Computed values

Compound & Case & Functional & Remark & C_Q (e²qQ/h) of ¹⁷O [MHz] & EFG asymmetry parameter η \\
\hline
melt-quenched amorphous InGaZnO$_4$ (quench rate 270 K/ps) & O atom (bonded to 1 In, 1 Ga and 2 Zn; to 1 In, 1 Ga and 1 Zn without the defect; 3.72 Å from the defect) at interstitial H (charge +1; as a hydroxyl; nearest metals Ga at 2.4 Å, Zn at 2.4 Å, Zn at 2.6 Å, Zn at 2.9 Å and Zn at 3.2 Å) & r2SCAN & such values missed their lab check; a learned potential made the glass & -2.12 & 0.85 \\